Formula	Space group	Case	Theory	Remark	Result
monoclinic HfO2	P21/c	Ta–H defect pair (Ta_Hf–H_i), charge +1, spin 1/2, about C1 symmetry, nucleus: O with 1 Ta at 2.15 Å and 3 Hf at 2.16 to 2.25 Å, 2.15 Å from the atom with the most spin	r2SCAN on HSE06 geometries	this charge is never the stable one; in a test radical the isotropic part was over 25% off the all-electron value	¹⁷O Fermi contact term -4.15 MHz; ¹⁷O dipolar hyperfine coupling T (A∥ = a_iso + 2T) -3.22 MHz
α-Al2O3	R-3c	Co on Al's site, charge +1, spin 1/2, about C3 symmetry, nucleus: O with 4 Al at 1.83 to 1.98 Å, 3.79 Å from the atom with the most spin, mean of 3 alike	hybrid DFT (HSE06)	-	¹⁷O Fermi contact term -0.73 MHz; ¹⁷O dipolar hyperfine coupling T (A∥ = a_iso + 2T) -0.42 MHz; e²qQ/h for ¹⁷O 2.33 MHz; quadrupolar asymmetry parameter ηQ 0.50; Voronoi spin population of the atom 0.001 electrons; p-orbital spin population in the atom's PAW sphere 0.001 electrons